Simulation summary

Calculations on a (111) superlattice of perovskite SrTiO3 and LaAlO3 (1 and 1 cation planes in turn, stress-free) with DFT (LDA) (remark: not checked against measurements) yield a total energy minus the combined energy of 0.5 SrTiO3 and 0.5 LaAlO3, each in the perovskite structure of 30.4 meV per formula unit.
With DFT-r2SCAN, we obtain for the Σ43 (761)[-111] symmetric tilt grain boundary in fcc Rh (remark: this method missed its lab check; a lower structure may exist; may depend on the cell's size) a grain boundary energy per unit area of 1.335 J/m2 and a ΔV/A of 0.24 angstrom.
Calculations on HCOOH* + Cl* -> HCOO* + HCl* on Co (0001) with RPBE//rev-vdW-DF2 (remark: the top lies below the separated reactants or products) yield a transition-state energy relative to the separately adsorbed reactants of 0.86 eV.
With HSE06//r2SCAN+rVV10, we obtain for a rearranged form of bare monoclinic HfO2(001), after replacing 0.9 O per nm² by S (1.05 nm² slab cell) a ΔV_vac relative to the unmodified surface, referenced to the bulk-like potential in the slab interior of 0.12 eV.
Calculations on an isolated system of one neutral rubidium atom and one neutral rhodium atom (lowest-energy state found, with respect to the isolated atoms) with scalar-relativistic LDA (remark: not checked against measurements) yield an energy relative to the separated atoms at R = 0.3 Å of 10055.0 eV, an energy relative to the separated atoms at R = 0.35 Å of 6783.5 eV, an energy relative to the separated atoms at R = 0.4 Å of 4817.5 eV, an energy relative to the separated atoms at R = 0.45 Å of 3402.1 eV, an energy relative to the separated atoms at R = 0.5 Å of 2432.8 eV and an energy relative to the separated atoms at R = 0.6 Å of 1351.0 eV.
With PBE0-D3(BJ), we obtain for gaseous HfCl2(OiPr)2 a μ of 4.49 D, a highest occupied molecular orbital eigenvalue, ε_HOMO of -8.35 eV, a computed frontier orbital energy gap of 7.84 eV, a ZPE correction to the electronic energy of 521.0 kJ/mol, a standard molar entropy at 298 K of 567 J/(mol K) and a wavenumber of the strongest IR-active mode in the harmonic approximation of 1228 cm-1.
Calculations on an AB-type thermal ALD process for NiSi2 (A = CpNi(η³-allyl), B = SiH2I2) on NiSi2(111) with Si termination (doses: 10 Pa for 2 s then 100 Pa for 10 s, with 5 s purges) with a mean-field microkinetic model on optB88-vdW//rev-vdW-DF2 (worse than guessing on published processes) (remark: this model missed its lab check; growth from the precursor alone may be false; the model has no sink for the precursor's carbon, so any that stays limits growth; some by-products' volatility is assumed) yield a T_low of the atomic layer deposition window, scanned from 50 to 400 °C of 350 °C.
Calculations on gaseous S(OH) (name: hydroxosulfur) with CCSD(T)//ωB97X-D3(BJ) (remark: not checked against measurements) yield an ionisation energy (vertical) of 9.61 eV, an adiabatic ionisation energy of 9.44 eV, a vertical electron affinity (VEA) of 1.34 eV, an adiabatic electron affinity of 1.60 eV and a vertical electron detachment energy of the anion of 1.77 eV.